Task: estimate the r2SCAN meta-GGA result for Sc at the fcc Ir Σ5 (210)[001] symmetric tilt GB (substituting for Ir 1.8 Å from the boundary plane, one solute atom per 0.83 nm²) (remark: this method missed its lab check).
Answer: dopant or impurity segregation energy, bulk Ir substitutional site as zero (negative if trapped) -0.53 eV

Task: estimate the ωB97M-V//ωB97X-D3(BJ) result for the dissociation of an isolated Ca(allyl) molecule into atomic calcium and an allyl radical (remark: not checked against measurements).
Answer: BDE(0 K) 1.41 eV

Q: What does DFT (PBEsol) give for the band of the antisymmetric C-H stretch of CH3 bonded to O (2 modes per cell) at the reacting site after the step O-H* + Hf(MeCp)2Me(OMe) → O-Hf(MeCp)2(OMe)* + CH4 on SiO₂(101) (α-cristobalite, 4.9 single silanols/nm²) (1.6 nm² cell) (remark: not checked against measurements; the product may have lower forms; rough, from few k-points)?
A: The IR intensity per cell summed over both in-plane directions is 38 km/mol.

Task: estimate the scalar-relativistic Hartree-Fock result for the Mg + P system (two neutral atoms in free space) (lowest electronic state found, relative to the separate atoms) (remark: not checked against measurements).
Answer: interaction potential at an internuclear distance of 0.125 Å 9291.5 eV, interaction potential at an internuclear distance of 0.15 Å 6851.4 eV, interaction potential at an internuclear distance of 0.2 Å 4035.6 eV, interaction potential at an internuclear distance of 0.25 Å 2540.0 eV, interaction potential at an internuclear distance of 0.3 Å 1692.2 eV and interaction potential at an internuclear distance of 0.35 Å 1188.6 eV

Q: What does B2GP-PLYP-D3(BJ)//ωB97X-D3(BJ) give for the gas-phase ion-pair formation e⁻ + WOCl4(PMe3) → WCl4(PMe3)⁺ + O⁻ + e⁻ (remark: not checked against measurements)?
A: The minimum energy thermochemically required for the reaction at 0 K is 11.74 eV.

Task: estimate the r²SCAN+rVV10 result for the HF/α-Al₂O₃(0001) adsorption system (15.3 molecules nm⁻², initially clean surface) (1.37 nm² cell) (remark: a rebuilt layer, which a real surface needn't reach; from a provisional projection).
Answer: ICOHP_avg,before of retained Al–O back bonds for surface Al that ends up bonded to 3 added F -6.94 eV and avg. ICOHP (Al–O back bonds, intact), after modification, surface Al bound to 3 added F -5.28 eV

Q: What does HSE06 (partly with r²SCAN force constants) + T-matrix and Boltzmann transport give for Liᵢ in carbon (C) [Fd-3m, no. 227] (charge +1, no free-carrier scattering, 1e20 defects/cm³, 300 K, relaxation-time approximation) (remark: the same calculation in r2SCAN missed its lab check on dopants that give free carriers; from a small supercell, whose images affect the defect strongly)?
A: The phonon frequency at 50% thermal conductivity accumulation is 9.0 THz and the phonon mean free path ℓ at which the normalised accumulated κ is 50% is 1000 nm.

Task: estimate the r²SCAN+rVV10 result for the 5-cation-layer free-standing R3 HfO₂(111) slab (indexed on a 5.1 × 5.1 × 5.1 Å cell, bare, faces named by its polarization as cut) (remark: not checked against measurements; the film left that phase as it relaxed, and what it became depends on the search).
Answer: avg. cation Bader charge, cation layer no. 1 from positive polar face 2.64 e, avg. cation Bader charge, cation layer no. 2 from positive polar face 2.66 e, avg. cation Bader charge, cation layer no. 3 from positive polar face 2.66 e, avg. cation Bader charge, cation layer no. 4 from positive polar face 2.66 e and avg. cation Bader charge, cation layer no. 5 from positive polar face 2.64 e

Task: estimate the optB88-vdW//rev-vdW-DF2 result for the (011) surface of dinickel silicide (Ni₂Si) [Pnma, no. 62] (outer planes as cut: Si2/Ni2/Ni2/Ni2 at depths of 0.0/0.2/1.0/1.4 Å, axes: 5.0 × 3.7 × 7.0 Å) (remark: not checked against measurements).
Answer: work function Φ 5.0 eV
Experimentally, Ni2Si (Pnma) has a work function of 4.79 eV (polycrystal).

Q: What does DFT (PBEsol) give for tetragonal HfO₂ (P42/nmc) whose cation sites are 6.25% Gd and 3.12% Si and whose O sites are 1.56% vacant for charge compensation (stress-free, one quasi-random Hf29Gd2SiO63 cell) (remark: the same calculation in r2SCAN+rVV10 missed its lab check; the tetragonal cell is distorted, and is tetragonal only on average)?
A: The total energy relative to the ferroelectric orthorhombic phase (Pca21) is -8.7 meV per formula unit.

Q: What does r²SCAN+rVV10 give for an isolated GeO₂(110) slab of 4 cation planes built from the α-PbO₂-like Pbcn phase (indexed on a 4.3 × 5.3 × 4.8 Å cell, bare) (remark: not checked against measurements)?
A: The ECN of cation layer 1 from each surface, averaged over the two sides is 5.4 and the ECN of cation layer 2 from each surface, averaged over the two sides is 5.9.

Q: What does PBEsol (partly with r²SCAN force constants) + T-matrix and Boltzmann transport give for indium vacancies in indium phosphide (InP) (charge -3, no free-carrier scattering, 1e20 defects/cm³) (remark: the same calculation in r2SCAN missed its lab check on dopants that give free carriers; the defect's scattering is probably a little low; the change in the bonds probably reaches beyond the atoms calculated; from a small supercell, whose images affect the defect strongly; a lower structure may have been missed; this charge state may not be the stable one)?
A: The lattice thermal conductivity κ_L at 200 K is 15.9 W/(m·K), the lattice thermal conductivity κ_L at 400 K is 9.96 W/(m·K) and the lattice thermal conductivity κ_L at 600 K is 7.39 W/(m·K).

Q: What does RPBE give for O on N's site in rock-salt TiN [Fm-3m] (remark: not checked against measurements)?
A: The one third of the trace of the isotropic elastic dipole tensor, Tr(P)/3 (positive if the defect expands the lattice) is 2.1 eV.

Task: estimate the r2SCAN meta-GGA result for substitutional H on an O site (H_O) in amorphous InGaZnO₄ quenched at 3 K/ps (remark: a learned potential made the glass; not checked against measurements; the RPA puts such levels lower in energy; leaves out sites that trap nothing; some of its traps are shallow in r2SCAN, and may ionise in a larger cell).
Answer: standard deviation over sites of the Fermi level at which charge states +1 and -1 have equal formation energy 0.23 eV and SD of the (+1/-1) CTL over sites, with any downhill hop taken in both charge states 0.18 eV

Task: estimate the r2SCAN meta-GGA result for a Zn atom (bonded to 4 O; 3.20 Å from the defect) at interstitial H (charge -1; as H on metal; nearest metals Zn at 1.8 Å, In at 1.9 Å, Zn at 2.9 Å, Ga at 3.0 Å and Zn at 3.2 Å) in amorphous phase of In-Ga-Zn-O with 1:1:2 cation stoichiometry (remark: not checked against measurements; a learned potential made the glass; usually not the lowest form at this charge; without the cell's charged background, about 0.2 eV higher per unit of positive charge; with the core hole its sign may differ).
Answer: initial-state ΔBE(Zn 1s) vs. the Zn mean in the defect-free film 0.26 eV and initial-state chemical shift of the Zn 1s XPS binding energy from the same atom's defect-free value 0.01 eV

Q: What does HSE06 (partly with r²SCAN force constants) + T-matrix give for C on Ga's site in zinc-blende GaSb [F-43m] (charge +1) (remark: not checked against measurements; the defect's scattering is probably a little low; a weak resonance can come from the cell's size)?
A: The ν_res for phonon scattering is 2.8 THz.

Task: estimate the r²SCAN+rVV10 result for SiMe3(NHSiMe3) adsorbed on bare W(110) (coverage 0.88 per nm², intact) (remark: at best metastable, as a reacted form is lower in r2SCAN+rVV10).
Answer: surface preparation energy (distortion to the adsorption geometry) 0.19 eV, deformation energy of the adsorbate 0.56 eV, adsorbate-surface interaction energy E_int at the adsorbed geometry -1.76 eV and ΔE_c,nl on adsorption (nonlocal dispersion term) -0.88 eV

Q: What does transition-state theory on RPBE//r²SCAN+rVV10 give for the ligand transfer F* + HBr → Br* + HF, which hands Br to a top Ca atom (originally bonded to 7 F) on (111)-oriented CaF₂ surface (1.52 nm² cell) (remark: r2SCAN+rVV10 missed its lab check on barriers; a barrierless path may exist; a higher saddle may lie on the way; the products lie above the transition state; the saddle covers only a later part of the step)?
A: The log10(rate/s⁻¹) per free site, from the gas at 1 Torr and 150 °C is -0.7, the log10(rate/s⁻¹) per free site, from the gas at 1 Torr and 250 °C is -0.1 and the log10(rate/s⁻¹) per free site, from the gas at 1 Torr and 350 °C is 0.3.

Task: estimate the RPBE-D3//r²SCAN+rVV10 result for AlCl₃ on NH₂/H-terminated Si(100)-(2×1), one of each per dimer, with the NH₂ groups all on one side of the dimer row (coverage 0.85 per nm², intact) (remark: not checked against measurements; counts from the monomer, though the vapour can be largely dimers).
Answer: adsorption energy, defined as E(adsorbate/surface) − E(surface) − E(free adsorbate) -1.93 eV

Task: estimate the DFT (PBEsol) result for the W adatom on Si/W-terminated W5Si3-type W5Si3(101) (ideal cut) (remark: not checked against measurements; its lowest form is W on Si's site plus Si adatom; another, rearranged cut of this plane is lower; this ideal face wouldn't be stable in equilibrium).
Answer: effective energy of formation at 300 °C with respect to the bulk stoichiometric crystal 0.87 eV

Task: estimate the r²SCAN on PBEsol geometries result for randomly placed interstitial O atoms in IrAl [Pm-3m] (2.8 per 100 lattice sites).
Answer: density of states at the Fermi level 0.22 states/(eV atom)

Task: estimate the r²SCAN+rVV10//rev-vdW-DF2 result for N(CH₃)₂ ligand loss, Al(N(CH₃)₂)(CH₃)₂* → Al(CH₃)₂* + N(CH₃)₂*, on the Al/Sc-terminated (111) face of Al₃Sc (remark: this method puts whole depositions too far uphill).
Answer: reaction energy at infinite separation of the adsorbed species 0.21 eV

Q: What does ωB97M-V/C-PCM//B3LYP-D4 give for the aqueous cleavage of the B-O bond of B(OH)2-OPO(OH)2 (a cluster model of borophosphosilicate glass) by water (3 further explicit waters, in pure water, associative path) (remark: this method missed its lab check)?
A: The largest free energy barrier at 25 °C measured from the reactants or any preceding minimum is 26.6 kJ mol⁻¹ and the log10 k (Eyring, per bond, k in s⁻¹, 25 °C, pure water) is 8.1.

Q: What does r2SCAN meta-GGA give for an In atom (neighbours O at 2.11, 2.16, 2.19, 2.30, 2.31 and 2.33 Å; nearest metal Zn at 3.01 Å; 4.56 Å from the defect) at an O vacancy (charge +1; the missing O was bonded to 1 Ga and 2 Zn; nearest metals Zn at 1.8 Å, Ga at 1.9 Å, Zn at 2.3 Å, Zn at 3.5 Å and Zn at 3.6 Å) in amorphous In-Ga-Zn oxide (In:Ga:Zn = 1:1:4) (remark: not checked against measurements; a learned potential made the glass; this method's Ga and In couplings were 30 to 70% too small in two measured radicals; the isotropic part lacks core polarization; this form is never the stable one in HSE06)?
A: The isotropic hyperfine constant A_iso of ¹¹⁵In is 51.4 MHz, the principal ¹¹⁵In hyperfine coupling constant of least magnitude is 48.3 MHz, the principal hyperfine parameter A_ii of ¹¹⁵In (second largest in magnitude) is 48.8 MHz and the largest-magnitude principal value of the ¹¹⁵In hyperfine tensor is 57.0 MHz.